crystal	system	functional	remark	binding energy relative to the free atom (positive = bound) [eV]
a single Mg adatom on monolayer MoTe2	unreacted with the surface	HSE06+D3(BJ)//r2SCAN+rVV10	the same calculation in r2SCAN+rVV10 missed its lab check	0.48
single iridium atom on the (111) face of aluminum	surface reaction allowed	RPBE	the same calculation in r2SCAN+rVV10 missed its lab check; it reacts with the surface, and a lower structure may well be missing	7.74
a single Zn adatom on 4H-SiC(0001), with one H on each top Si atom	unreacted with the surface	r2SCAN+rVV10	this method missed its lab check	0.09
isolated Nb adatom on O-covered W(110) (0.5 ML O in threefold hollows, 2×1 structure)	surface reaction allowed	PBEsol	the same calculation in r2SCAN+rVV10 missed its lab check; it reacts with the surface, and a lower structure may well be missing; the program warned about an electronic state	6.48
one adsorbed Co atom on the bare (110) surface of RuAl	non-reacted adsorption configuration	PBEsol	the same calculation in r2SCAN+rVV10 missed its lab check	4.72
single Fe adatom on the bare wurtzite ZnO(10-10) surface	non-reacted adsorption configuration	rev-vdW-DF2	the same calculation in r2SCAN+rVV10 missed its lab check	2.42
single Au adatom on bare rutile TiO2(110)	non-reacted adsorption configuration	HSE06+D3(BJ)//r2SCAN+rVV10	the same calculation in r2SCAN+rVV10 missed its lab check; depends on the slab's thickness	0.81
one adsorbed In atom on the bare (100) surface of TiC	non-reacted adsorption configuration	PBEsol	the same calculation in r2SCAN+rVV10 missed its lab check	2.28
a single Ti adatom on hydroxylated α-Al2O3(0001), with 15.3 bridging OH per nm²	including any reaction with the surface	rev-vdW-DF2	the same calculation in r2SCAN+rVV10 missed its lab check; includes the adatoms' reaction with the surface's H; it reacts with the surface, and a lower structure may well be missing	6.68
single Ir adatom on hydroxylated monoclinic HfO2(-111), with 2.3 terminal OH and 2.3 bridging OH per nm²	surface reaction allowed	r2SCAN+rVV10	this method missed its lab check; it reacts with the surface, and a lower structure may well be missing	4.19
one adsorbed Co atom on the bare (10-10) surface of GaN	non-reacted adsorption configuration	PBEsol	the same calculation in r2SCAN+rVV10 missed its lab check; the intact adatom is only metastable	3.18
single Bi adatom on β-Si3N4(10-10) with 4.5 NH2 and 4.5 NH per nm²	non-reacted adsorption configuration	rev-vdW-DF2	the same calculation in r2SCAN+rVV10 missed its lab check	0.34
single Fe adatom on α-cristobalite SiO2(101) with 4.9 single silanols per nm²	non-reacted adsorption configuration	r2SCAN+rVV10	this method missed its lab check	0.81
W (isolated adatom) on ZrO2 (monoclinic, bare (-111) face)	non-reacted adsorption configuration	r2SCAN+rVV10	this method missed its lab check; rests on an intact structure that is metastable against reacting with the surface	2.45
single Sb atom adsorbed on Ru(0001) with a monolayer of H in the fcc hollow sites	non-reacted adsorption configuration	RPBE	the same calculation in r2SCAN+rVV10 missed its lab check; includes the adatoms' reaction with the surface's H	2.60
atomic Zn on a single PtSe2 sheet (1T polytype, isolated adatom)	non-reacted adsorption configuration	HSE06+D3(BJ)//r2SCAN+rVV10	the same calculation in r2SCAN+rVV10 missed its lab check	0.33
single Fe adatom on clean Ge(100)-p(2×2) with buckled dimers	surface reaction allowed	rev-vdW-DF2	the same calculation in r2SCAN+rVV10 missed its lab check; may include a change of the surface itself; an atom lies within the surface; it reacts with the surface, and a lower structure may well be missing	4.31
one adsorbed Rh atom on the bare (110) surface of IrO2	non-reacted adsorption configuration	RPBE	the same calculation in r2SCAN+rVV10 missed its lab check; the thin slab distorts	3.16
a single Mg adatom on bare TiN(100)	unreacted with the surface	RPBE	the same calculation in r2SCAN+rVV10 missed its lab check	0.24